Computed values

[DFT (LDA)] MnFePtCo5 in Pmmm, No. 47 (remark: doubtful: it includes the strain energy of another functional's geometry): formation energy = 0.03 eV/atom